DFT results

Calculations on the tetragonal As2 Ba1 Co1 Cu1(100) surface (space group I-4m2, No. 119) (film thickness 6.2 Å) with PBE yield a work function of 3.06 eV. With PBEsol, we obtain for the (110) surface of Na2PtH6 (space group Fm-3m) (10.2 Å film) a conduction band minimum below the vacuum level of 2.60 eV.